| formula | space group | system | functional | remark | emission width at 0 K (hole capture at charge -5) [eV] |
|---|---|---|---|---|---|
| ordered Hf₀.₅Zr₀.₅O₂ | Pc | substitutional Rh impurity at the Hf site (Rh_Hf), net spin 1 μB at charge -4 and 0 μB at charge -5, in a metastable form at charge -4 | DFT-HSE06 | it has rearranged away from the named sites; one charge is never the lowest (negative U); the host also self-traps holes; such values missed their lab check | 0.48 |